{"formula": "Pb3AsO4F3", "sg": "P1", "xc": "SevenNet-0 (machine-learned potential)", "volume per atom [Å3/atom]": 20.4}